DFT results

ωB97X-D3(BJ) run on ligand-exchange intermediate for CoCl₂(g) + SiH₂Cl₂(g) → CoHCl(g) + SiHCl₃(g), quartet, with both the old and the new bonds, off the path finished: scissile Co–Cl bond distance = 2.41 Å, MBO of the Co–Cl bond that breaks in the reaction = 0.46, scissile Si–H bond distance = 1.59 Å, MBO of the Si–H bond that breaks in the reaction = 0.60, r(Co–H) for the bond made in the reaction = 1.73 Å, cobalt-hydrogen bond order from Mayer analysis for the bond that the reaction forms = 0.35